r2SCAN + transition-state theory with r2SCAN vibrations run on ScSi in Cmcm, 0.2 at.% excess Sc (remark: this method missed its lab check on diffusion in compounds; a lower path may exist) finished: Arrhenius activation energy of the c-axis mass-transport diffusion coefficient of Sc (not the tracer coefficient) at 300 °C = 1.97 eV, log₁₀(Dc / cm² s⁻¹) for net Sc transport at 100 °C (non-tracer) = -30.4, log₁₀(Dc / cm² s⁻¹) for net Sc transport at 300 °C (non-tracer) = -21.1, log₁₀(Dc / cm² s⁻¹) for net Sc transport at 400 °C (non-tracer) = -18.6, c-axis diffusion prefactor D0 for net mass transport of Sc (non-tracer) = 0.0002 cm²/s, ΔV* for Sc diffusion ∥ c (net transport, not tracer) = 0.29 atomic volumes
RPBE + transition-state theory with r2SCAN vibrations run on ScAl in #221, 0.2 at% Al above stoichiometry (remark: the same calculation in r2SCAN missed its lab check on diffusion in compounds; a lower path may exist) finished: Ea of the net-transport (non-tracer) diffusivity of Sc at 300 °C = 1.42 eV, log₁₀(D / cm² s⁻¹) for net Sc transport at 100 °C (non-tracer) = -22.5, log₁₀(D / cm² s⁻¹) for net Sc transport at 300 °C (non-tracer) = -16.0, log₁₀(D / cm² s⁻¹) for net Sc transport at 400 °C (non-tracer) = -14.1